Simulation summary

monoclinic cadmium magnesium tin oxide (Cd3MgSn2O8) (space group Pm, no. 6) by PBE0@PBE => calculated electronic band gap 3.15 eV
rhombohedral scandium zinc aluminum oxide (ScZnAlO4) (space group R3m, no. 160), +1.5% biaxial strain in the (0001) plane by DFT (r2SCAN) => calculated direct gap E_g,dir 3.915 eV
monoclinic Cu-Al compound CuAl3 (space group C2/m, no. 12) by DFT-PBE => mean distance between the copper site and the 12 closest atoms 2.762 angstrom
cubic gallium yttrium nitride (Ga3YN4) (space group P-43m, no. 215) by PET-OMat-S (machine-learned potential) => mean atomic volume 13.3 Å^3/atom
trigonal scandium lutetium titanium oxide (ScLuTi2O6) (space group P-3m1, no. 164), +1.6% biaxial strain in the (10-10) plane by DFT-PBE => electronic density of states near the Fermi level (within about 0.2 eV) 0.469 states/eV per atom, spin polarisation in the vicinity of the Fermi level 58.87 %, largest single-site spin moment (m_max) 0.452 μ_B, energy difference ΔE with respect to the unstrained lattice 5.273 meV per atom, average in-plane stress (tensile positive) 4.232 GPa
rhombohedral bismuth iron aluminum oxide (Bi2FeAlO6) (space group R3, no. 146), +1% biaxial strain in the (0001) plane by DFT-PBEsol (remark: not the ground state) => mean atomic volume 12.0 Å^3/atom
gamma-copper(I) bromide (space group F-43m, no. 216) by B3LYP => calculated direct gap E_g,dir 2.442 eV [expt.: band gap = 3.08 eV]
Cd4Se3Te (space group P3m1) by DFT (r2SCAN) => mean atomic volume 30.4 Å^3/atom
tungsten disulfide (WS2), 2D sheet by DFT (LDA) => calculated direct gap E_g,dir 1.994 eV
rhombohedral aluminum oxide (Al2O3) (space group R3m, no. 160), +1.6% uniaxial strain along [0001] by DFT-PBE => energy difference ΔE with respect to the unstrained lattice 2.331 meV per atom, σ (uniaxial, tension positive) 5.326 GPa
tetragonal Sb2Sr2CaFe2O8 (space group I4/mmm, no. 139) by DFT (LDA) (remark: doubtful: it includes the strain energy of another functional's geometry) => E_form -2.25 eV per atom
ZnSiN2 (space group P-6m2) by DFT (LDA) => electronic density of states near the Fermi level (within about 0.2 eV) 0.277 states/eV per atom, mean magnitude of the group velocity on the Fermi surface 5.172 10⁵ m/s